Computed values

Within PBEsol, a neutral Ge interstitial in Sn2SiGe3 (P3m1) (24-atom cell) is found to have a maximum host-atom displacement of 1.661 Å.
Within PBE, N_C in Zr₂InC MAX phase (1 of 8 replaced) is found to have a DOS within ~0.4 eV of E_F of 0.321 states/eV per atom.